- substitutional boron impurity at the a-Ti$_{0.50}$(Si,Ge)0.50-on-Si$_{0.5}$Ge$_{0.5}$ contact (sample 13, atomic plane 3, Si site 1, first shell of 1 Ge and 3 Si): DFT (r2SCAN) change in volume relative to the undoped structure -14.7 Å³, energy change remaining after removal of the dopant 0.00040 eV, magnitude of the residual volume change ΔV$_{res}$ after dopant removal 0.080 Å³